DFT results

C10H10AuN2O2S8 (P2_1/c) by r2SCAN+rVV10 -> mean Bader charge (N) -1.28 e, mean Bader charge (H) 0.17 e, mean Bader charge (Au) 0.41 e, mean Bader charge (C) 0.15 e, mean Bader charge (O) -1.16 e, mean Bader charge (S) 0.16 e
C18H20Cd2N10O12 (P-1) by r2SCAN+rVV10 -> mean Bader charge (Cd) 1.39 e, mean Bader charge (C) 0.93 e, mean Bader charge (O) -1.25 e, mean Bader charge (N) -1.12 e, mean Bader charge (H) 0.33 e
Ag2CuY (Cmcm) by DFT (r2SCAN) -> mean Bader charge (Y) 1.72 e, mean Bader charge (Cu) -0.40 e, mean Bader charge (Ag) -0.66 e
Al3Dy (Pm-3m) by DFT (r2SCAN) -> mean Bader charge (Dy) 1.07 e, mean Bader charge (Al) -0.36 e